Computed values

Crystal; Symmetry; Case; Method; Remark; Result
NbCrBa2O6; No. 225; neutral point defect v_Ba, 40-atom supercell; TM; not the ground state; "calculated largest eigenvalue gap in the neighborhood of the Fermi level 1.147 eV; calculated energy of the lowest unoccupied state relative to the highest occupied state 0.000 eV"
Rb2PbTe2; Ibam; In substituting for Pb, 1 in 6; LDA; doubtful: the moment doesn't fit the electron count, so bands are partly filled on this k-mesh; "total spin magnetic moment of the cell 0.788 μ_B; largest on-site spin moment 0.196 μ_B"